Simulation summary

[r2SCAN + T-matrix and Boltzmann transport] B3 AlSb, H incorporated on the Sb sublattice (HSb), charge state 0, off-center H resembling a vacancy-interstitial pair, defect density 1e20 cm⁻³ (remark: this method missed its lab check; rough, as an atom is too loosely held to be harmonic): phonon thermal conductivity at 200 K = 14.0 W m-1 K-1, phonon thermal conductivity at 400 K = 9.64 W m-1 K-1, phonon thermal conductivity at 600 K = 7.63 W m-1 K-1
[r²SCAN] a Si vacancy near the interface of SiO2 on Si0.75Ge0.25(001) strained to Si, 3.5 Å into the Si0.75Ge0.25 from interface 1, at a site bonded to 1 Ge + 3 Si (remark: one site in one model; one charge is only metastable; a nearby site is lower; a lower state of another sort isn't counted; includes a wider rearrangement of the stack; the same calculation in HSE06 missed its lab check): trap energy E_T − E_V for the +1/0 transition, with respect to the Si0.75Ge0.25 valence band = -0.46 eV
[DD-PBE0 on HSE06 geometries] monoclinic HfO2 in P21/c, no. 14, Pb incorporated on the Hf sublattice (PbHf), charge -1, spin 1/2, about C1 symmetry, nucleus: O with 2 Hf at 1.99 to 2.08 Å and 1 Pb at 2.18 Å, 2.18 Å from the atom with the most spin (remark: this charge is never the stable one): ¹⁷O A_iso = -63.7 MHz, ¹⁷O anisotropic hfi parameter (A∥ − a)/2 = -15.4 MHz, ¹⁷O C_Q = -2.62 MHz, local spin population from Voronoi analysis = 0.094 electrons
[PBEsol] hydroxylated (101) face of α-cristobalite SiO2 with 4.9 OH nm⁻² present as single silanols, band of the O-H stretch of weakly hydrogen-bonded OH bonded to Ru and Si (one mode per cell) at the reacting site after the step Ru(chd)(CO)3 → Ru(chd)(CO)2* + CO (chd = 1,3-cyclohexadiene), computational cell 1.6 nm² in area (remark: such values missed their lab check in r2SCAN+rVV10; the product may have lower forms): ω_harm = 3412 1/cm
[LAK with a full core hole on r2SCAN geometries] a-InGaZnO (In:Ga:Zn = 4:1:1), O atom (neighbours In at 2.23 Å (which has 6 O), In at 2.23 Å (6 O), In at 2.23 Å (6 O)), non-defective cell, melt-quench realization 7, spectrum broadened by 1 eV, photon energies calibrated using the experimental ZnO peak (remark: such values missed their lab check; a learned potential made the glass): O K-edge onset energy (σ = 0.25 Mb) = 530.85 eV, O K-edge absorption centroid position in the 528–548 eV window = 537.65 eV, location of the 1st of 3 maxima in the O K-edge absorption cross-section = 532.8 eV, O K-edge absorption peak energy (2nd of 3 peaks) = 535.4 eV, energy of the 3rd of 3 peaks in the O K-edge XAS spectrum = 539.5 eV
[r²SCAN] interstitial Ni in amorphous Si3N4, q = +1, cell-to-cell mean (remark: a learned potential made the glass): elastic strain energy of the glass network at the migration transition state = 2.06 eV
[LAK on r2SCAN geometries] a-InGaZnO (In:Ga:Zn = 1:4:1), O atom (bonded to 2 Ga and 1 Zn; 2.76 Å from the defect) at an O vacancy with one H 3.1 Å away (charge -1; as H on metal; the missing O was bonded to 3 Ga; the metals nearest to the vacant site are Ga at 1.6 Å, Ga at 2.3 Å, Ga at 2.6 Å, Ga at 3.0 Å and Zn at 3.2 Å) (remark: such values missed their lab check; a learned potential made the glass; it may ionize in a larger cell; metals trap two of the electrons, and in HSE06 such forms are almost never as stable as charge +1; includes a lasting rearrangement of the glass): ¹⁷O quadrupole coupling C_Q (eQV_zz/h) = -5.37 MHz
[G0W0@ωB97X-D3(BJ)//ωB97X-D3(BJ)] gaseous NH2F, name: fluoroamine: BE of occupied level 1 (levels counted from the highest, degeneracies grouped) = 11.6 eV, BE of occupied level 2 (levels counted from the highest, degeneracies grouped) = 14.5 eV, BE of occupied level 3 (levels counted from the highest, degeneracies grouped) = 16.3 eV, BE of occupied level 4 (levels counted from the highest, degeneracies grouped) = 18.2 eV, BE of occupied level 5 (levels counted from the highest, degeneracies grouped) = 18.9 eV
[r2SCAN on HSE06 geometries] cubic Y2O3, Sb incorporated on the Y sublattice (SbY), charge +1, spin 1/2, on the Y site with 6 O at a mean 2.28 Å, about C3 symmetry, nucleus: Y with 6 O at 2.27 to 2.31 Å, 5.3 Å from the atom with the most spin, mean of 3 alike (remark: this charge is never the stable one; the isotropic part lacks core polarization): isotropic hyperfine constant a of yttrium-89 = -1.56 MHz, anisotropic ⁸⁹Y hyperfine parameter b (A∥ = a + 2b) = -0.05 MHz
[PBEsol on HSE06 geometries] HfSiO4 in I41/amd, no. 141, Al–Al defect pair (AlSi–AlSi), Q = -1, S = 1/2, point group ~Cs (remark: this charge is never the stable one): integrated spin density summed over all Al sites = -0.01 electrons, integrated spin density summed over all Hf sites = -0.03 electrons, integrated spin density summed over all O sites = 1.04 electrons, integrated spin density summed over all Si sites = 0.00 electrons
[r2SCAN ΔSCF on r2SCAN+rVV10 geometries] bare α-Al2O3(0001), N atom (in C6H18N3Zr; bonded to 2 C and Zr, and to Al of the surface; one of 2 alike) of reacted ZrCp(NMe2)3 (split into C6H18N3Zr (on Al and O) and C5H5 (on Al)), coverage 0.73 per nm² (remark: not checked against measurements; other products may be lower): ΔE_B N 1s relative to ZrCp(NMe2)3 in the gas phase, N with 2 C and Zr neighbours, averaged over 3 atoms = 0.93 eV, initial-state part of the N 1s shift (relative to N bonded to 2 C and Zr in gaseous ZrCp(NMe2)3, a mean over 3 such atoms) = 1.42 eV, final-state (screening) part of the N 1s shift (relative to N bonded to 2 C and Zr in gaseous ZrCp(NMe2)3, a mean over 3 such atoms) = -0.49 eV
[r²SCAN] a-InGaZnO (In:Ga:Zn = 1:3:6), In atom (bonded to 6 O; to 5 O without the defect; 2.98 Å from the defect) at interstitial H (charge -1; as a hydroxyl; nearest metals Zn at 2.3 Å, Zn at 2.4 Å, Ga at 2.6 Å, Zn at 2.6 Å and In at 3.0 Å) (remark: not checked against measurements; a learned potential made the glass; metals trap two of the electrons, and in HSE06 such forms are almost never as stable as charge +1; includes a lasting rearrangement of the glass; without the cell's charged background, about 0.2 eV higher per unit of positive charge; with the core hole its sign may differ): initial-state In 1s binding energy relative to the average for indium in the defect-free film = 0.04 eV, defect-induced initial-state shift in the In 1s binding energy of the same atom = -0.17 eV